{"formula": "Cs4HBr3", "sg": "Cmmm", "case": "substitutional Te impurity at the Br site (Te_Br) (site 1 of 2), 5.56% Te substitution", "xc": "DFT-HSE06", "lattice parameter a [Å]": 10.25, "cell length b [Å]": 14.41, "length of lattice vector c [Å]": 5.061, "mean dopant–neighbour distance over the 6 closest atoms [Å]": 3.893, "change in cell volume per atom [%]": 0.669}